We ran r2SCAN on a Zn atom (neighbours O at 1.96, 1.96, 2.00, 2.14 and 2.34 Å; nearest metal Ga at 2.80 Å; 3.02 Å from the defect) at interstitial H (charge +1; as a hydroxyl; nearest metals Zn at 2.4 Å, In at 2.7 Å, Zn at 2.9 Å, Ga at 3.0 Å and Zn at 3.0 Å) in a-InGaZnO₄ model prepared by cooling at 3 K/ps (remark: not checked against measurements; a learned potential made the glass; includes a lasting rearrangement of the glass; without the cell's charged background, about 0.2 eV higher per unit of positive charge; with the core hole its sign may differ) and found that its Zn 1s XPS binding energy shift (initial-state approximation) referenced to the mean of all Zn sites in the defect-free film is -0.15 eV and its ΔEB(Zn 1s, initial state) with respect to the same site in the defect-free cell is -0.38 eV.